| Formula | Symmetry | Case | Functional | Remark | Result |
|---|---|---|---|---|---|
| Li2Ag2TiS4 | I-42m | - | SG4 | - | reciprocal of the direction-averaged inverse hole effective mass 0.785 m_0 |
| SrCoCu2O4 | P4/mmm | - | PBEsol+SOC | - | average DOS within approximately ±0.4 eV of the Fermi level 0.534 states/eV per atom; largest single-site spin moment (m_max) 1.317 μB; highest atom-resolved orbital moment m_L in absolute value 0.146 μB |
| ordered KCuSe₀.₂₅S₀.₇₅ | Imm2, orthorhombic | +2.4% equibiaxial strain in (010), other strain components zero | r2SCAN | without LO-TO splitting | highest optical phonon frequency at Γ 277 cm⁻¹ |
| Sn2SiGe3 | Cm | - | SOGGA | - | volume per atom 25.6 A^3/atom |